Computed values

a collision-limit estimate on ωB97M(2)//PBE0-D3(BJ) predicts that the gas-phase reaction AsMe2(OiPr) → AsMe2 + OiPr (remark: not checked against measurements) has a log10 of an upper bound on the high-pressure rate constant in s⁻¹ at 200 °C of -15.4, a log10 of an upper bound on the high-pressure rate constant in s⁻¹ at 300 °C of -9.4 and a log10 of an upper bound on the high-pressure rate constant in s⁻¹ at 400 °C of -5.1.
scalar-relativistic r2SCAN predicts that a single gas-phase pair of neutral C and Cu atoms (lowest-energy electronic solution found) has a HOMO energy at 0.4 Å of -5.99 eV, a HOMO energy at 0.45 Å of -5.74 eV, a HOMO energy at 0.5 Å of -6.18 eV, a HOMO energy at 0.6 Å of -5.61 eV, a HOMO energy at 0.7 Å of -5.56 eV and a HOMO energy at 0.8 Å of -5.59 eV.
PBE0-D3(BJ)//ωB97X-D3(BJ) gives the gas-phase ion-pair formation e⁻ + SiMe3(CH2tBu) → SiMe2(CH2tBu)⁺ + CH3⁻ + e⁻ (remark: not checked against measurements) a thermodynamic threshold energy at 0 K of 9.71 eV.
r2SCAN+rVV10 predicts that Pca2₁ HfO2 ((101) thin film, -2% biaxial misfit strain, collective polarization reversal with the roles of the polar and spacer layers interchanged) has a mean anion displacement between the two polarization states, relative to the cations of 0.597 Å and an average dynamical charge per anion along the switching path of -1.96 e.
RPBE ΔSCF on r2SCAN+rVV10 geometries predicts that a C atom (in CO; bonded to O, and to 3 Mo of the surface) of the adsorbed product of the step W(CO)6 → W(CO)5* + CO* on bare Mo(110) (coverage 0.89 per nm²) (remark: its lab check passed, but had no case like this; the product may have lower forms) has a binding energy of the C 1s photoemission line (zero at the Fermi level, calibrated using one measured line) of 284.51 eV.
ωB97X-D3(BJ) predicts that gaseous Ir(SiH3)(CO)3⁺ (doublet, cation of: tricarbonyl(silyl)iridium) has an Ir–Si interatomic distance of 2.391 Å, a distance from central Ir to ligand C of 1.965 Å, a narrowest C–Ir–C angle of 96 deg, a ∠(C–Ir–C)_max of 167 deg, a θ_min(C–Ir–Si) of 87 deg and a maximum C-Ir-Si angle of 101 deg.
PBEsol + transition-state theory with r2SCAN vibrations predicts that Ca_i in CaSi2 in R-3m (remark: the same calculation in r2SCAN missed its lab check on diffusion in compounds; a lower path may exist) has a lg D of the migrating defect in the [001] direction (c axis), D in cm² s⁻¹, 300 °C of -23.0.
r2SCAN+rVV10 predicts that the etch step HF(g) → F (on 1 Al) + H (on 1 O) (HF splitting its H-F bond, starting over Al and O) on amorphous Al2O3 at zero adsorbate coverage (surface unit cell of 1.11 nm²) (remark: not checked against measurements; one patch of a glass that a learned potential made) has a pre-reaction adsorption energy, negative for a bound state of -1.00 eV and an E(product) − E(separated reactants) of -2.61 eV.
ωB97M-V//ωB97X-D3(BJ) predicts that the dissociation of CF2BrCF2Br⁻ into CF2BrCFBr and F⁻ in the gas phase (parent molecule: 1,2-dibromotetrafluoroethane) (remark: not checked against measurements) has a dissociation energy (T = 0 K) of 2.81 eV.
LC-ωPBE-D3(BJ)/SMD//B3LYP-D4 with no outer waters predicts that the reaction [CuF3(H2O)]⁻ + F⁻ ⇌ [CuF4]²⁻ + H2O in aqueous solution (remark: the same calculation in ωB97M-V/SMD missed its lab check; the method's mean absolute error on like measurements is 8.8 log units) has a log₁₀ K_bind (25 °C) of 6.4.
r2SCAN-D4//PBE0-D3(BJ) predicts that the gas-phase reaction AlH(CH3)Cl → Al(CH3) + HCl (remark: the same calculation in ωB97M-V missed its lab check on main-group barriers; the saddle lies below the separated products) has a ΔH‡_298 (single step) of 279.4 kJ mol⁻¹.
HSE06 on r2SCAN geometries predicts that an O atom (neighbours Zn at 1.93 Å (which has 4 O), In at 2.10 Å (5 O), In at 2.20 Å (6 O); 2.71 Å from the defect) at an O vacancy (charge +1; the missing O was bonded to 1 In, 1 Ga and 1 Zn; nearest metals In at 2.3 Å, Zn at 2.3 Å, Ga at 2.6 Å, Zn at 3.2 Å and Ga at 3.6 Å) in amorphous phase of In-Ga-Zn-O with 1:3:2 cation stoichiometry (remark: not checked against measurements; a learned potential made the glass; it may ionize in a larger cell; this form is never the stable one in HSE06) has a Fermi contact coupling A_iso of ¹⁷O of -64.5 MHz, a ¹⁷O hyperfine coupling A_xx (smallest-magnitude principal value) of -52.9 MHz, a principal ¹⁷O HFCC (middle in magnitude) of -53.2 MHz and a largest-magnitude principal value of the ¹⁷O hyperfine tensor of -87.3 MHz.